Simulation summary

With r2SCAN meta-GGA, we obtain for orthorhombic La₃Ir₂Ge₇ in Cmmm a mean Bader charge (La) of 1.52 e, a mean Bader charge (Ir) of -1.27 e and a mean Bader charge (Ge) of -0.29 e.
With r2SCAN meta-GGA, we obtain for monoclinic KLiN₂H₄S₂O₆ in P2₁ an electron mass (at 8° from a) of 0.57 m_e, an electron mass (along b) of 0.58 m_e and an electron mass (at 8° from the normal to the ab plane) of 0.60 m_e.